{"compound": "monoclinic CaCoF5", "space_group": "C2/m, no. 12", "method": "r²SCAN+U", "heat of formation [eV/atom]": -3.03}
{"compound": "tetragonal ordered In0.8Ga0.2Br", "space_group": "I4/m, no. 87", "method": "r²SCAN+rVV10", "size of the Ga NMR quadrupolar coupling C_Q [MHz]": 6.87, "highest ν_NQR(Ga) [MHz]": 3.44}
{"compound": "orthorhombic AgMg2F5", "space_group": "Cmcm, no. 63", "method": "r²SCAN shifted to the HSE06 gap", "photon energy at which the direct absorption coefficient reaches 1 μm⁻¹ [eV]": 5.55, "calculated absorption onset energy minus bandgap [eV]": 1.27, "photon energy at which the direct absorption coefficient reaches 10 μm⁻¹ [eV]": 8.10, "coefficient of direct absorption for 589 nm light [per μm]": 0.00, "ideal solar cell efficiency for a 0.5 μm thick absorber with direct absorption only [%]": 0.0}
{"compound": "RbSbClF3", "space_group": "P-1", "method": "r2SCAN", "mean atoms-in-molecules (AIM) basin volume for Rb [Å^3]": 26.8, "mean atoms-in-molecules (AIM) basin volume for Sb [Å^3]": 18.8, "mean atoms-in-molecules (AIM) basin volume for Cl [Å^3]": 35.1, "mean atoms-in-molecules (AIM) basin volume for F [Å^3]": 15.9}
{"compound": "tetragonal TiSiS", "space_group": "P4/nmm, no. 129", "method": "r2SCAN", "mean net atomic charge of Ti from Bader analysis [e]": 1.57, "mean net atomic charge of Si from Bader analysis [e]": -0.49, "mean net atomic charge of S from Bader analysis [e]": -1.08}
{"compound": "monoclinic Ba3Eu2Si2N6", "space_group": "C2/c, no. 15", "method": "r2SCAN", "μ_Eu [μB]": 6.56}
{"compound": "InICl2", "space_group": "C2/m", "method": "r²SCAN+rVV10", "density of states effective mass of holes [m_0]": 3.2, "300 K effective density of valence-band states N_V [per cm³]": 1.5e+20, "splitting of the top two valence bands [eV]": 0.03}
{"compound": "C8H6AgN3O2", "space_group": "P21/c", "method": "r²SCAN+rVV10 shifted to the HSE06 gap", "refractive index at 589 nm for light polarized along b": 1.77, "RI (λ = 589 nm, ⊥ ab plane)": 1.82, "refractive index n_a at 589 nm": 2.03}
{"compound": "monoclinic Na3Tl2NbSe6", "space_group": "C2/m, no. 12", "method": "r²SCAN+rVV10", "interband contribution to ε_2 at 3 eV": 3.6, "interband contribution to ε_2 at 5 eV": 9.2}
{"compound": "AgGaSiSe4", "space_group": "I-4", "method": "r²SCAN+rVV10", "K_0 [GPa]": 40}
{"compound": "orthorhombic Y2Ir3Pd2B4", "space_group": "Fmmm, no. 69", "method": "r2SCAN", "bare plasma frequency ω_pl [eV]": 3.02, "r.m.s. Fermi speed [×10⁵ m/s]": 3.38, "electrical resistivity times electron MFP [×10⁻¹⁶ Ω m²]": 20.0, "ω_p,min [eV]": 2.68, "largest principal plasma frequency [eV]": 3.30, "ρλ along the most favorable axis [×10⁻¹⁶ Ω m²]": 16.7}
{"compound": "monoclinic C15H16N4O2", "space_group": "Cc, no. 9", "method": "r²SCAN+rVV10", "number of 2p electrons per carbon atom in filled states": 2.7, "barycentre of the filled part of the C 2p band referenced to the valence band edge E_v [eV]": -4.68, "number of 1s electrons per hydrogen atom in filled states": 0.7, "barycentre of the filled part of the H 1s band referenced to the valence band edge E_v [eV]": -5.34, "number of 2p electrons per oxygen atom in filled states": 4.7, "barycentre of the filled part of the O 2p band referenced to the valence band edge E_v [eV]": -2.43}
{"compound": "tetragonal Ba2ZnSn7", "space_group": "P-4m2, no. 115", "method": "r2SCAN", "number of 5p electrons per barium atom in filled states": 6.0, "occupied Ba 5p band center relative to the Fermi level [eV]": -14.61, "number of 3d electrons per zinc atom in filled states": 10, "occupied Zn 3d band center relative to the Fermi level [eV]": -7.46, "number of 5s electrons per tin atom in filled states": 1.5, "occupied Sn 5s band center relative to the Fermi level [eV]": -7.43}
{"compound": "orthorhombic YZn2", "space_group": "Imma, no. 74", "method": "r2SCAN", "resistivity–mean free path product along the worst axis [×10⁻¹⁶ Ω m²]": 18.2}
{"compound": "hexagonal SrAs2O6", "space_group": "P6_3/mcm, no. 193", "method": "HSE06", "calculated energy band gap [eV]": 5.57}
{"compound": "cubic Pd4SnSe8", "space_group": "F-43m, no. 216", "method": "r2SCAN", "unscreened free-electron (Drude) plasma energy [eV]": 2.69, "lowest plasmon energy [eV]": 17.88, "solar-weighted absorptance of an optically thick sample [%]": 51, "visible light transmittance of a 10 nm film [%]": 31, "average interband dielectric loss factor ε″ over the 800–2500 nm band": 26}